Simulation summary

crystal  symmetry  case  functional  remark  result
Ge₂MgO₆Sn  #146  2D sheet, 1-layer-thick film  r²SCAN+rVV10  doubtful  CBM depth below vacuum 2.16 eV
IrGe2  Fm-3m  -  PET-OMAD-S (machine-learned potential)  -  polycrystalline P-wave velocity 4.256 km/s; shear sound speed (polycrystalline) 1.597 km/s; Debye temperature from elastic constants 209.6 K
Au8Cu4Bi  C2/m  neutral Au vacancy (site 2 of 4), 26-atom cell  r²SCAN  -  average outward relaxation of the first-neighbor shell around the defect -0.069 angstrom; largest displacement of a host atom 0.603 angstrom
BiPd₂Sr  #166  -  r²SCAN  doubtful  electronic density of states near the Fermi level (within about 0.4 eV) 0.436 states/eV per atom
CuYZn  #189  -  PET-MAD-S 1.6 (machine-learned potential)  without LO-TO splitting  highest optical phonon frequency at Γ 179 1/cm
(010) Au₃Sb₂ surface  #72  film thickness 17.0 Å  HSE  -  computed band gap 0.00 eV
(001) Pt₈W surface  #139  film thickness 3.9 Å  r²SCAN+SOC  -  electronic density of states near the Fermi level (within about 0.2 eV) 0.850 states/eV per atom
CCr₃N₆W₄  #156  -  SOGGA  -  electronic density of states near the Fermi level (within about 0.4 eV) 0.621 states/eV per atom
(010) Be₂Se₃Zn surface  #9  film thickness 5.6 Å  GW (G0W0 from PBEsol)  -  computed band gap 3.90 eV
ZnWO₄ (zinc tungstate)  #13  Sn substituting for Zn, 1 in every 4 substituted  PBEsol0  -  computed ε(lowest unoccupied) − ε(highest occupied) 2.720 eV
InO₆ScZn₃  #160  -  r²SCAN  -  computed maximum gap around the Fermi energy 1.838 eV; computed ε(lowest unoccupied) − ε(highest occupied) 1.838 eV
MnFe2Co3Ni6  P2/m  neutral Fe-on-Co antisite (next to 4 Co, 2 Fe, 2 Mn and 4 Ni), 24-atom cell, from the pure elements  SevenNet-0 (machine-learned potential)  -  ΔEf 0.03 eV
GaLaRh  #129  neutral missing La atom, 24 atoms per supercell, pure elements as reference  PET-OMAD-S (machine-learned potential)  -  ΔEf 2.53 eV
YSc2Cu  Cmcm  -  mBEEF  -  electronic density of states near the Fermi level (within about 0.2 eV) 0.933 states/eV per atom
(010) Pb₂S₃Sn surface  #59  film thickness 18.6 Å  rMS-RPBEl  doubtful: it includes the strain energy of another functional's geometry  surface energy 0.19 J m⁻²
(112̄0) GeO₆SrTe surface  #149  film thickness 7.6 Å  r²SCAN  -  computed band gap 2.13 eV
ZrNiPt7  Fmm2  -  SevenNet-0 (machine-learned potential)  -  mean atomic volume 15.7 Å^3/atom
Ra2SrCd6As6  P-31m  -  GGA-PBEsol  -  RaCd₂As₂–SrCd₂As₂ mixing energy (P3̄m1 endmembers as reference) 9.866 meV/atom
CaO₃Pd  #182  -  r²SCAN  -  computed maximum gap around the Fermi energy 1.952 eV; computed ε(lowest unoccupied) − ε(highest occupied) 1.952 eV
TiVMoCo  F-43m  -  HISS  -  electronic density of states near the Fermi level (within about 0.2 eV) 0.222 states/eV per atom
Cl₂O₄Sr  -  neutral missing Sr atom in a sheet, simulation box of 28 atoms  WC  -  workfunction 4.48 eV
Br₅Cs₂IZr  #107  neutral Li at an interstitial site, simulation box of 36 atoms  HSE  -  computed maximum gap around the Fermi energy 2.901 eV; total magnetization of the cell 1 μB; maximum spin magnetic moment on a single atom 0.258 μB
TiAl3  C2/m  Nb substituting for Ti, 1 in 9  r²SCAN+SOC  -  substitutional energy 0.14 eV
BaSc2S3  P-3m1  (11-20) surface, 3.8 Å film  r²SCAN  -  average nearest-neighbour interatomic distance 2.582 angstrom; slab thickness between the outermost nuclei 2.616 angstrom; shortest interatomic distance 2.485 angstrom
AuBi₆Ni₂Pt  #6  -  DFT-LDA  -  mean atomic volume 23.1 Å^3/atom
(010) Au₃CaSn₃ surface  #11  film thickness 9.4 Å  HSE  -  electronic density of states near the Fermi level (within about 0.2 eV) 0.317 states/eV per atom
InNSc₂V  #123  neutral missing N atom, simulation box of 30 atoms  r²SCAN+D3(BJ)  -  electronic density of states near the Fermi level (within about 0.4 eV) 0.524 states/eV per atom; spin polarisation of the electronic states near the Fermi level 11.67 %; total magnetization of the cell 15.74 μB; maximum spin magnetic moment on a single atom 2.056 μB
(001) CrN₃Sr₂ surface  #2  film thickness 6.0 Å  PBEsol+DMFT  -  maximum long-time d-shell magnetic moment in the paramagnetic phase 0.000 μB; max. instantaneous d moment 1.726 μB
(100) AgAs₂Sc surface  #129  film thickness 9.6 Å  r²SCAN+SOC  -  electronic density of states near the Fermi level (within about 0.2 eV) 0.285 states/eV per atom
Sc4InGa3N8  P3m1  neutral Ga vacancy (site 2 of 3), 48-atom cell  GW (G0W0 from r²SCAN)  doubtful: the cells may differ in a second way, such as a distortion that only some of them made, so their differences needn't come from the stated change  computed maximum gap around the Fermi energy 0.917 eV
Mg₂PdSc  #63  Ta substituting for Sc, 1 in every 6 substituted  optB86b-vdW  -  electronic density of states near the Fermi level (within about 0.4 eV) 0.689 states/eV per atom
HfMgN₂  #166  -  M06-2X  -  computed band gap 4.99 eV